1. solid C7H20BNSi (SMILES [BH3-][N+]1([Si](C)(C)C)CCCC1), molecular crystal, sp. gr. P21/c, Z(primitive) = 4: rev-vdW-DF2 (remark: this method missed its lab check on differences between like compounds) ΔZPE of sublimation -3.6 kJ mol⁻¹
2. sublimation 1/2 Zr2(C6H15NSi)2(NMe2)4(s) → ZrC10H27N3Si(g) (C6H15NSi has SMILES CC[Si]([N-2])(CC)CC), molecular crystal, SG P21/c, 2 f.u./primitive cell, hypothetical packing modeled on the Ti analog: rev-vdW-DF2 (remark: this method missed its lab check on differences between like compounds) ΔZPE of sublimation -2.2 kJ mol⁻¹
3. solid Cr(py)(CO)3, molecular crystal, sp. gr. P21/c, Z(primitive) = 4: rev-vdW-DF2 (remark: this method missed its lab check on differences between like compounds) ΔZPE of sublimation -4.7 kJ mol⁻¹
4. solid Au(C12H27P)(C6H9) (C12H27P has SMILES CC(C)(C)P(C(C)(C)C)C(C)(C)C, C6H9 has SMILES [C-]#CC(C)(C)C), molecular crystal, space group Pna21, 4 formula units per primitive cell: rev-vdW-DF2 (remark: this method missed its lab check on differences between like compounds) ΔZPE of sublimation -1.7 kJ mol⁻¹